With PBEsol, we obtain for Ti at an interstitial site (Ti_i) in GaN (ground-state configuration along the migration path) (remark: the supercell may bias an open shell's anisotropy; not checked against measurements) an algebraically smallest eigenvalue of Pij, the elastic dipole tensor, in the +2 charge state with EF at the valence-band edge (positive if the crystal expands) of 9.4 eV, an intermediate principal value of the elastic dipole tensor (positive = expansive) for charge state +2, Fermi level at the VBM of 21.5 eV and a largest elastic dipole eigenvalue at charge +2, Fermi energy at the valence-band maximum (positive if the lattice expands) of 21.5 eV. Calculations on Ta-site Si (SiTa) in θ-TaN with RPBE (remark: a doubtful electronic state; not checked against measurements) yield a P_min, lowest principal value of the elastic dipole tensor Pij (P > 0 for expansion) of -5.6 eV, a middle principal value of the elastic dipole tensor Pij (positive = expands the crystal) of -5.6 eV and a largest principal value of the elastic dipole tensor (positive for lattice expansion) of 4.8 eV. Calculations on Hf-site La (LaHf) in zircon-type HfSiO4 (charge-state-specific ground-state geometry) with r2SCAN (remark: not checked against measurements) yield an algebraically smallest eigenvalue of Pij, the elastic dipole tensor, in the -1 charge state with EF at the valence-band edge (positive if the crystal expands) of 26.5 eV, an intermediate principal value of the elastic dipole tensor (positive = expansive) for charge state -1, Fermi level at the VBM of 26.5 eV and a largest elastic dipole eigenvalue at charge -1, Fermi energy at the valence-band maximum (positive if the lattice expands) of 27.4 eV. With r2SCAN, we obtain for a C–F defect pair (CSi–FC) in 4H-SiC (charge-state-specific ground-state geometry) (remark: not checked against measurements) an algebraically smallest eigenvalue of Pij, the elastic dipole tensor, in the +1 charge state with EF at the valence-band edge (positive if the crystal expands) of -14.1 eV, an intermediate principal value of the elastic dipole tensor (positive = expansive) for charge state +1, Fermi level at the VBM of -3.2 eV and a largest elastic dipole eigenvalue at charge +1, Fermi energy at the valence-band maximum (positive if the lattice expands) of 6.8 eV. Calculations on a N–Sn defect pair (NO–SnGa) in InGaZnO4 [P2/m] (chemically ordered cations, lowest-energy relaxed structure in each charge state) with DD-r2SCAN (remark: the supercell may bias an open shell's anisotropy; not checked against measurements) yield an algebraically smallest eigenvalue of Pij, the elastic dipole tensor, in the +1 charge state with EF at the valence-band edge (positive if the crystal expands) of 9.7 eV, an intermediate principal value of the elastic dipole tensor (positive = expansive) for charge state +1, Fermi level at the VBM of 10.6 eV and a largest elastic dipole eigenvalue at charge +1, Fermi energy at the valence-band maximum (positive if the lattice expands) of 17.2 eV. Calculations on Ga on Si's site next to Ga on Si's site in diamond cubic Si [Fd-3m] (in its lowest form at each charge) with r2SCAN yield a lowest eigenvalue of the elastic dipole tensor in charge state 0 (positive for lattice expansion) of -3.2 eV, an intermediate principal elastic dipole component, charge 0 (sign convention: positive = expansive) of 8.8 eV and a highest principal component of the elastic dipole tensor, P_max (charge state 0, positive for expansion of the host) of 8.8 eV. Calculations on a F–H defect pair (F_i–H_i) in cubic In2O3 (charge-state-specific ground-state geometry) with DD-r2SCAN (remark: not checked against measurements) yield a lowest eigenvalue of the elastic dipole tensor in charge state 0 (positive for lattice expansion) of 6.1 eV, an intermediate principal elastic dipole component, charge 0 (sign convention: positive = expansive) of 11.9 eV and a highest principal component of the elastic dipole tensor, P_max (charge state 0, positive for expansion of the host) of 15.1 eV. Calculations on a W–vacancy defect pair (WHf–VHf) in monoclinic HfO2 (charge-state-specific ground-state geometry) with HSE06 (remark: not checked against measurements) yield an algebraically smallest eigenvalue of Pij, the elastic dipole tensor, in the -2 charge state with EF at the valence-band edge (positive if the crystal expands) of -5.8 eV, an intermediate principal value of the elastic dipole tensor (positive = expansive) for charge state -2, Fermi level at the VBM of -3.0 eV and a largest elastic dipole eigenvalue at charge -2, Fermi energy at the valence-band maximum (positive if the lattice expands) of 7.7 eV.